Computed values

1. orthorhombic InSnBr3 (Cmcm): r2SCAN+rVV10 mass per unit volume 4.81 g/cm³, formation energy ΔEcp relative to the most competing phases 30 meV per atom, E_coh per atom 2.89 eV/atom
2. cubic Ba2ThHfO6 (Fm-3m): r²SCAN mass per unit volume 7.77 g/cm³, formation energy ΔEcp relative to the most competing phases 60 meV per atom, E_coh per atom 6.94 eV/atom
3. orthorhombic AgCrOF2 (Pmma): GGA-PBE mass per unit volume 5.89 g/cm³, formation energy ΔEcp relative to the most competing phases 237 meV per atom, E_coh per atom 4.05 eV/atom, DOS(EF) 0.03 per eV per atom
4. hexagonal Zr2TiCu3 (P63/mmc): r²SCAN mass per unit volume 7.29 g/cm³, DOS(EF) 0.87 per eV per atom
5. cubic perovskite CsSrF3: GGA-PBE mass per unit volume 4.10 g/cm³, formation energy ΔEcp relative to the most competing phases 2 meV per atom, E_coh per atom 4.57 eV/atom
6. tetragonal SrPt2ZnGa (I4mm): r²SCAN mass per unit volume 10.26 g/cm³, E_coh per atom 4.26 eV/atom, DOS(EF) 0.53 per eV per atom
7. hexagonal LaNiPt4 (P-6m2): r²SCAN mass per unit volume 15.17 g/cm³, E_coh per atom 5.97 eV/atom, DOS(EF) 0.69 per eV per atom
8. monoclinic K5Cu3Br9 (Cm): r2SCAN+rVV10 mass per unit volume 3.68 g/cm³, formation energy ΔEcp relative to the most competing phases 49 meV per atom, E_coh per atom 3.07 eV/atom
9. orthorhombic Na2BeO2 (Ibam): GGA-PBE mass per unit volume 2.73 g/cm³, formation energy ΔEcp relative to the most competing phases 17 meV per atom, E_coh per atom 4.30 eV/atom
10. α-V2O5 (Pmmn): r²SCAN mass per unit volume 3.39 g/cm³, E_coh per atom 5.83 eV/atom [lab value: density = 3.4 g/cm³ (given as relative density), cohesive energy = 5.56 eV per atom]
11. tetragonal CsCu4S3 (P4/mmm): r²SCAN mass per unit volume 5.31 g/cm³, formation energy ΔEcp relative to the most competing phases 14 meV per atom, E_coh per atom 3.67 eV/atom, DOS(EF) 0.49 per eV per atom
12. triclinic BaGa2SnSe6 (P1): r2SCAN+rVV10 mass per unit volume 5.21 g/cm³, formation energy ΔEcp relative to the most competing phases 34 meV per atom, E_coh per atom 3.79 eV/atom [lab value: BaGa2SnSe6 (trigonal, R3): density = 5.253 g/cm³ (153 K, calculated from X-ray cell)]
13. half-Heusler VNiSb: r2SCAN+rVV10 mass per unit volume 7.70 g/cm³, formation energy ΔEcp relative to the most competing phases 55 meV per atom, E_coh per atom 4.44 eV/atom, DOS(EF) 0.57 per eV per atom
14. monoclinic SrO (Cm): r²SCAN mass per unit volume 4.50 g/cm³, formation energy ΔEcp relative to the most competing phases 151 meV per atom, E_coh per atom 5.14 eV/atom [lab value: SrO (rock salt, Fm-3m): cohesive energy = 239.8 kcal/mol, or 5.199 eV per atom; SrO (rock-salt, Fm-3m): density = 5.1 g/cm³]
15. orthorhombic Cs3Mn4Te6 (F222): GGA-PBE mass per unit volume 4.91 g/cm³, formation energy ΔEcp relative to the most competing phases 57 meV per atom, E_coh per atom 3.02 eV/atom, DOS(EF) 0.47 per eV per atom
16. hexagonal SrCuP (P63/mmc): r²SCAN mass per unit volume 4.87 g/cm³, formation energy ΔEcp relative to the most competing phases -124 meV per atom, E_coh per atom 3.98 eV/atom, DOS(EF) 0.05 per eV per atom
17. rhombohedral RbNi4As2 (R-3m): r²SCAN mass per unit volume 6.50 g/cm³, E_coh per atom 3.88 eV/atom, DOS(EF) 0.85 per eV per atom
18. trigonal W3Se4Br4 (P3m1): r2SCAN+rVV10 mass per unit volume 7.56 g/cm³, formation energy ΔEcp relative to the most competing phases -45 meV per atom, E_coh per atom 4.44 eV/atom
19. orthorhombic ZrRuP (Pnma): r²SCAN mass per unit volume 8.10 g/cm³, formation energy ΔEcp relative to the most competing phases -140 meV per atom, E_coh per atom 6.34 eV/atom, DOS(EF) 0.60 per eV per atom
20. orthorhombic Ba2ScOsO6 (Cmcm): r²SCAN mass per unit volume 7.40 g/cm³, formation energy ΔEcp relative to the most competing phases 22 meV per atom, E_coh per atom 6.10 eV/atom
21. tetragonal Ag4(AsO4)Cl (I-4): r2SCAN+rVV10 mass per unit volume 6.20 g/cm³, formation energy ΔEcp relative to the most competing phases 31 meV per atom, E_coh per atom 3.56 eV/atom
22. monoclinic Ba3Tl2Pb7 (C2/m): r²SCAN mass per unit volume 9.21 g/cm³, formation energy ΔEcp relative to the most competing phases 17 meV per atom, E_coh per atom 2.97 eV/atom, DOS(EF) 0.43 per eV per atom
23. Sr2CuWO6 (I4/m): r²SCAN mass per unit volume 6.94 g/cm³, E_coh per atom 5.76 eV/atom
24. Au2InAl2 (P63/mmc): r²SCAN mass per unit volume 9.45 g/cm³, formation energy ΔEcp relative to the most competing phases 14 meV per atom, E_coh per atom 3.67 eV/atom, DOS(EF) 0.37 per eV per atom